Computed values

Formula; Space group; Theory; Result
FInO; Fddd; r²SCAN; "O quadrupolar coupling constant CQ (absolute value) 0.778 MHz; O NQR frequency ν_NQR (highest line) 0.228 MHz; Vzz(F) 11.2 ×10²¹ V/m²; fluorine electric field gradient (EFG) asymmetry parameter 0.16"
Hf2PtGa2; P4/mbm; r²SCAN; "Ga quadrupolar coupling constant CQ (absolute value) 12.3 MHz; Ga NQR frequency ν_NQR (highest line) 7.01 MHz"
EuPtH6; R-3m; r²SCAN; "H quadrupolar coupling constant CQ (absolute value) 0.086 MHz; H NQR frequency ν_NQR (highest line) 0.069 MHz"
BaCoNpO6; P312; r²SCAN+U; "Co quadrupolar coupling constant CQ (absolute value) 10.6 MHz; Co NQR frequency ν_NQR (highest line) 2.28 MHz; Vzz(Np) 29.0 ×10²¹ V/m²; neptunium electric field gradient (EFG) asymmetry parameter 0.00; Vzz(O) 5.42 ×10²¹ V/m²; oxygen electric field gradient (EFG) asymmetry parameter 0.80"
ClLuMoO4; P-1; r²SCAN; "Mo quadrupolar coupling constant CQ (absolute value) 1.97 MHz; Mo NQR frequency ν_NQR (highest line) 0.581 MHz; Vzz(Cl) 4.41 ×10²¹ V/m²; chlorine electric field gradient (EFG) asymmetry parameter 0.81; Cl quadrupolar coupling constant CQ (absolute value) 8.71 MHz; Cl NQR frequency ν_NQR (highest line) 4.81 MHz"
CaMg2Sn2Zn2; R-3m; r²SCAN; "Mg quadrupolar coupling constant CQ (absolute value) 0.595 MHz; Mg NQR frequency ν_NQR (highest line) 0.179 MHz; Vzz(Zn) -1.13 ×10²¹ V/m²; zinc electric field gradient (EFG) asymmetry parameter 0.00; Zn quadrupolar coupling constant CQ (absolute value) 3.33 MHz; Zn NQR frequency ν_NQR (highest line) 0.998 MHz"
AlNaP2S6; Fdd2; r²SCAN; "Al quadrupolar coupling constant CQ (absolute value) 1.05 MHz; Al NQR frequency ν_NQR (highest line) 0.296 MHz; Vzz(P) -0.42 ×10²¹ V/m²; phosphorus electric field gradient (EFG) asymmetry parameter 0.36"
ordered Rb0.5Na0.5N2; I41/amd; r²SCAN; "Na quadrupolar coupling constant CQ (absolute value) 3.80 MHz; Na NQR frequency ν_NQR (highest line) 1.90 MHz; Vzz(N) -4.98 ×10²¹ V/m²; nitrogen electric field gradient (EFG) asymmetry parameter 0.18; N quadrupolar coupling constant CQ (absolute value) 2.46 MHz; N NQR frequency ν_NQR (highest line) 1.95 MHz"
MnO4Ti; I-4m2; r²SCAN+U; "Ti quadrupolar coupling constant CQ (absolute value) 3.21 MHz; Ti NQR frequency ν_NQR (highest line) 0.688 MHz"
Ni9ZnZr2; P4/mmm; r²SCAN; "Zn quadrupolar coupling constant CQ (absolute value) 0.891 MHz; Zn NQR frequency ν_NQR (highest line) 0.267 MHz"
Nb3TaTi; C2/m; r²SCAN; "Ta quadrupolar coupling constant CQ (absolute value) 81.2 MHz; Ta NQR frequency ν_NQR (highest line) 17.1 MHz"
B2O6SrTe; R-3; r²SCAN; "O quadrupolar coupling constant CQ (absolute value) 4.40 MHz; O NQR frequency ν_NQR (highest line) 1.16 MHz"
La3Ni4Al4; I-43m; r²SCAN; "Ni quadrupolar coupling constant CQ (absolute value) 2.19 MHz; Ni NQR frequency ν_NQR (highest line) 1.10 MHz; Vzz(Al) -3.26 ×10²¹ V/m²; aluminum electric field gradient (EFG) asymmetry parameter 0.00; Al quadrupolar coupling constant CQ (absolute value) 11.6 MHz; Al NQR frequency ν_NQR (highest line) 3.47 MHz"
CuF6Mg2; P42/mnm; r²SCAN+U; "Mg quadrupolar coupling constant CQ (absolute value) 5.46 MHz; Mg NQR frequency ν_NQR (highest line) 1.49 MHz"
Al3Cu2NiY2Zr; Amm2; r²SCAN; "Cu quadrupolar coupling constant CQ (absolute value) 13.2 MHz; Cu NQR frequency ν_NQR (highest line) 6.67 MHz"
AuNbS2; P-6m2; r²SCAN; "S quadrupolar coupling constant CQ (absolute value) 9.03 MHz; S NQR frequency ν_NQR (highest line) 4.52 MHz"
BaBr6CaCs2; Pmmn; r²SCAN+rVV10; "Ba quadrupolar coupling constant CQ (absolute value) 19.4 MHz; Ba NQR frequency ν_NQR (highest line) 10.5 MHz; Vzz(Ca) -0.037 ×10²¹ V/m²; calcium electric field gradient (EFG) asymmetry parameter 0.66; Ca quadrupolar coupling constant CQ (absolute value) 0.036 MHz; Ca NQR frequency ν_NQR (highest line) 0.007 MHz"
stannite Cu2MgSe4Sn; -; r²SCAN; "Mg quadrupolar coupling constant CQ (absolute value) 0.444 MHz; Mg NQR frequency ν_NQR (highest line) 0.133 MHz; Vzz(Sn) 0.192 ×10²¹ V/m²; tin electric field gradient (EFG) asymmetry parameter 0.00; Vzz(Se) 27.0 ×10²¹ V/m²; selenium electric field gradient (EFG) asymmetry parameter 0.08"
Ca2Pt3Cu; P63/mmc; r²SCAN; "Cu quadrupolar coupling constant CQ (absolute value) 28.6 MHz; Cu NQR frequency ν_NQR (highest line) 14.3 MHz"
Co2CuO4; I41/amd; r²SCAN+U; "Co quadrupolar coupling constant CQ (absolute value) 13.9 MHz; Co NQR frequency ν_NQR (highest line) 2.98 MHz; Vzz(O) -1.51 ×10²¹ V/m²; oxygen electric field gradient (EFG) asymmetry parameter 0.96; O quadrupolar coupling constant CQ (absolute value) 0.932 MHz; O NQR frequency ν_NQR (highest line) 0.248 MHz"
NbPt2V; P4/mmm; r²SCAN; "V quadrupolar coupling constant CQ (absolute value) 4.02 MHz; V NQR frequency ν_NQR (highest line) 0.861 MHz"
AgCHf2Ti; P4/mmm; r²SCAN; "Ti quadrupolar coupling constant CQ (absolute value) 79.1 MHz; Ti NQR frequency ν_NQR (highest line) 16.9 MHz; Vzz(Ag) -1.84 ×10²¹ V/m²; silver electric field gradient (EFG) asymmetry parameter 0.00; Vzz(C) -0.19 ×10²¹ V/m²; carbon electric field gradient (EFG) asymmetry parameter 0.00"
Ag2NiS6Ti2; P-31m; r²SCAN; "S quadrupolar coupling constant CQ (absolute value) 6.02 MHz; S NQR frequency ν_NQR (highest line) 3.28 MHz"
GeRu3Sc3Si2; P-62m; r²SCAN; "Ru quadrupolar coupling constant CQ (absolute value) 104 MHz; Ru NQR frequency ν_NQR (highest line) 30.1 MHz; Vzz(Ge) -0.22 ×10²¹ V/m²; germanium electric field gradient (EFG) asymmetry parameter 0.00; Ge quadrupolar coupling constant CQ (absolute value) 1.03 MHz; Ge NQR frequency ν_NQR (highest line) 0.172 MHz"
Cl5CsHgZn; C2/c; r²SCAN+rVV10; "Zn quadrupolar coupling constant CQ (absolute value) 3.48 MHz; Zn NQR frequency ν_NQR (highest line) 0.980 MHz"
C16H14ClNO; P21; r²SCAN+rVV10; "N quadrupolar coupling constant CQ (absolute value) 6.76 MHz; N NQR frequency ν_NQR (highest line) 6.24 MHz; Vzz(Cl) 34.4 ×10²¹ V/m²; chlorine electric field gradient (EFG) asymmetry parameter 0.14; Cl quadrupolar coupling constant CQ (absolute value) 67.9 MHz; Cl NQR frequency ν_NQR (highest line) 34.1 MHz"
B12BrH12K3; R-3m; r²SCAN; "Br quadrupolar coupling constant CQ (absolute value) 14.0 MHz; Br NQR frequency ν_NQR (highest line) 7.02 MHz"
CrBr2·2H2O; C2/m; r²SCAN+U+rVV10; "O quadrupolar coupling constant CQ (absolute value) 10.1 MHz; O NQR frequency ν_NQR (highest line) 2.87 MHz; Vzz(H) 3.66 ×10²¹ V/m²; hydrogen electric field gradient (EFG) asymmetry parameter 0.15; H quadrupolar coupling constant CQ (absolute value) 0.253 MHz; H NQR frequency ν_NQR (highest line) 0.199 MHz"
C4H13Cl2N5O2; C2/c; r²SCAN+rVV10; "Cl quadrupolar coupling constant CQ (absolute value) 2.52 MHz; Cl NQR frequency ν_NQR (highest line) 1.34 MHz"
BaIn2Ni2; C2/m; r²SCAN; "Ni quadrupolar coupling constant CQ (absolute value) 11.2 MHz; Ni NQR frequency ν_NQR (highest line) 5.67 MHz; Vzz(In) -11.6 ×10²¹ V/m²; indium electric field gradient (EFG) asymmetry parameter 0.66; In quadrupolar coupling constant CQ (absolute value) 217 MHz; In NQR frequency ν_NQR (highest line) 34.8 MHz"
Sr4InAl; P-1; r²SCAN; "Al quadrupolar coupling constant CQ (absolute value) 5.14 MHz; Al NQR frequency ν_NQR (highest line) 1.42 MHz"
Co2Ga; I4/mmm; r²SCAN; "Ga quadrupolar coupling constant CQ (absolute value) 14.4 MHz; Ga NQR frequency ν_NQR (highest line) 7.22 MHz"